Q: What does B3LYP-D4/C-PCM give for the aqueous oxidation of the Ge-Ge bond of Ge(OH)2-Ge on an edge of a ten-atom cage cut from germanium and capped with H, as on a (100) face (a cluster model of germanium) by peracetic acid (extra explicit H2O: 3, etchant: 1 mol/L, reaction type: multistep oxidation) (remark: this method missed its lab check; B3LYP-D4 and ωB97M-V disagree, so the saddle may be misplaced; ωB97M-V's barriers for Ge and SiGe are far above those from measured etch rates)?
A: The Gibbs free energy increase at 25 °C between the two points that define the ωB97M-V barrier is 63.5 kJ mol⁻¹.

Task: estimate the B3LYP-D4/C-PCM result for the Si–H bond-breaking reaction of SiH(SiH3)2–H, a cluster model for Si, with F⁻(aq) (6 extra explicit H2O, [etchant] = 1 M, associative pathway) (remark: this method missed its lab check).
Answer: Gibbs free energy increase at 25 °C between the two points that define the ωB97M-V barrier 118.8 kJ mol⁻¹

Task: estimate the B3LYP-D4/C-PCM result for water-induced Al–N bond scission in aqueous Al(OH)F(H2O)-NHAl(OH)2(H2O) (a molecular model of AlN) (hydrolysis in pure water, 3 additional explicit water molecules) (remark: this method missed its lab check; the metal has fewer neighbors than in many solids, so may react far more easily than its film; the metal may hold too few waters; ωB97M-V's barriers on metals are below measured ones; forms with a further bridge, which can be much lower, were left out).
Answer: Gibbs free energy increase at 25 °C between the two points that define the ωB97M-V barrier 48.0 kJ mol⁻¹

Q: What does B3LYP-D4/C-PCM give for NH4⁺-aided hydrolytic cleavage of Si-O in Si(OSiH3)3-OH in water, Si(OSiH3)3-OH being a cluster model of SiO2 (3 extra explicit H2O, [etchant] = 1 M, associative pathway) (remark: this method missed its lab check)?
A: The Gibbs free energy increase at 25 °C between the two points that define the ωB97M-V barrier is 99.9 kJ mol⁻¹.

Task: estimate the B3LYP-D4/C-PCM result for Si–N bond cleavage in Si(NHSiH3)2(NH2)-NHSiH3 (a silicon nitride cluster model) by OH⁻ with N(CH3)4⁺ in aqueous solution (associative reaction path, 1 M etchant as a preformed complex, 3 added explicit waters) (remark: this method missed its lab check; ωB97M-V's Si-N barriers are far below those from measured etch rates).
Answer: Gibbs free energy increase at 25 °C between the two points that define the ωB97M-V barrier 55.1 kJ mol⁻¹

Q: What does B3LYP-D4/C-PCM give for cleavage of the Ge-Ge linkage in the Ge cluster model Ge(OH)3-GeH3 by aqueous F⁻ together with NH4⁺ (associative reaction path, 1 M etchant as a preformed complex, 3 added explicit waters) (remark: this method missed its lab check; ωB97M-V's barriers for Ge and SiGe are far above those from measured etch rates)?
A: The Gibbs free energy increase at 25 °C between the two points that define the ωB97M-V barrier is 141.8 kJ mol⁻¹.

Task: estimate the B3LYP-D4/C-PCM result for the cleavage of the Si-C bond of SiF3-CH2OH by water in aqueous solution, with SiF3-CH2OH as a cluster model of a low-k film as made or after a plasma (extra explicit H2O: 3, medium: pure water, mechanism: associative) (remark: this method missed its lab check).
Answer: Gibbs free energy increase at 25 °C between the two points that define the ωB97M-V barrier 138.6 kJ mol⁻¹

Q: What does B3LYP-D4/C-PCM give for Si-H bond oxidation by H2SO5 in aqueous solution (Si cluster model Si(SiH3)F2-H) (3 extra waters included explicitly, relative to the preassociated etchant at 1 M, multistep oxidation path) (remark: this method missed its lab check)?
A: The Gibbs free energy increase at 25 °C between the two points that define the ωB97M-V barrier is 80.3 kJ mol⁻¹.